{"compound": "Y2Pt6Si", "space_group": "R-3m, no. 166", "method": "PBEsol", "volume [Å³/atom]": 17.3}
{"compound": "CePd2Al2In6", "space_group": "C2/m, no. 12", "method": "PET-OMat-S (machine-learned potential)", "volume [Å³/atom]": 22.4}
{"compound": "Hf5Nb3In4", "space_group": "Cm, no. 8", "method": "MACE-MPA-0 (machine-learned potential)", "remark": "doubtful: it relaxed to a cell whose proportions differ from the given one's by over 8%", "volume [Å³/atom]": 20.8}
{"compound": "Fe4CoPd2Ni", "space_group": "P4/mmm", "method": "MACE-MPA-0 (machine-learned potential)", "volume [Å³/atom]": 12.8}
{"compound": "HfTa2WC4", "space_group": "Cm, no. 8", "method": "PBEsol", "volume [Å³/atom]": 11.0}
{"compound": "YVSe4", "space_group": "I4_1/a, no. 88", "method": "vdW-DF", "volume [Å³/atom]": 27.1}
{"compound": "MnFe3", "space_group": "P4/mmm, no. 123", "method": "MACE-MPA-0 (machine-learned potential)", "volume [Å³/atom]": 11.5}
{"compound": "TiRu4Si3", "space_group": "Pmmm, no. 47", "method": "r²SCAN", "volume [Å³/atom]": 12.9}
{"compound": "Mg2AgGaS4", "space_group": "I-42m", "method": "r²SCAN", "volume [Å³/atom]": 22.0}
{"compound": "ZrNb2WN4", "space_group": "P3m1", "method": "r²SCAN", "volume [Å³/atom]": 10.8}
{"compound": "Ga2Al3As4Sb", "space_group": "Imm2, no. 44", "method": "HSE06", "volume [Å³/atom]": 24.1}
{"compound": "Al3InAsSb3", "space_group": "Cm, no. 8", "method": "OFR2", "volume [Å³/atom]": 28.6}
{"compound": "SrAg2Te2", "space_group": "I4/mmm", "method": "PET-OMAD-S (machine-learned potential)", "volume [Å³/atom]": 26.6}
{"compound": "Ir8Ni", "space_group": "I4/mmm, no. 139", "method": "SevenNet-0 (machine-learned potential)", "volume [Å³/atom]": 14.2}
{"compound": "In8Si3GeO4", "space_group": "C2", "method": "r²SCAN", "volume [Å³/atom]": 21.4}
{"compound": "RuRh4", "space_group": "R-3m, no. 166", "method": "r2SCAN+SOC", "volume [Å³/atom]": 13.7}